Compound & System & Theory & Remark & BE (positive if bound) vs. 2 separate interstitial F 5.4 Å into a-SiO$_2$, E$_F$ set at the a-InGaZnO$_4$ VBM [eV] & Binding energy relative to 2 separated F interstitials 5.4 Å deep in amorphous SiO$_2$ (positive for binding), with the Fermi level at the a-InGaZnO$_4$ midgap [eV] & Binding energy of 2 F atoms relative to separate interstitials 5.4 Å into amorphous SiO$_2$ (positive if bound), Fermi level at the amorphous InGaZnO$_4$ conduction-band edge [eV] \\
\hline
O vacancy with 2 F added, near the interface between amorphous SiO$_2$ and the amorphous InGaZnO$_4$ beneath it (model 2) & in the amorphous InGaZnO$_4$, 0.5 Å away from interface 1 & r²SCAN & one site in one model; includes a wider rearrangement of the stack; a lower structure may be missing; not checked against measurements & 3.98 & 5.49 & 6.32 \\